Task: estimate the LDA result for ordered Cs₀.₅Rb₀.₅Li₂Bi (Pmm2, #25).
Answer: bulk elastic modulus 18 GPa